DFT results

- bcc-W(110)/O/bcc-W(110) with an interfacial O areal density of 7 nm⁻², stack given from the bottom upwards, close-packed rows aligned: DFT (r2SCAN) (remark: an idealized interface) q_Bader(O), interlayer average -1.20 e, min. O-W interatomic distance, d_min 2.01 Å
- the C49 ZrSi2(001) / 7.3 O atoms per nm² / C49 ZrSi2(001) junction, listed from the bottom up, close-packed rows parallel: DFT (r2SCAN) (remark: an idealized interface; a lower structure may exist) q_Bader(O), interlayer average -1.53 e, min. O-Si interatomic distance, d_min 1.68 Å, min. O-Zr interatomic distance, d_min 2.02 Å